Calculated properties

| Compound | Space group | Functional | Volume [Å³ per atom] |
|---|---|---|---|
| InGa4BAs6 | P3m1 | PBEsol | 22.0 |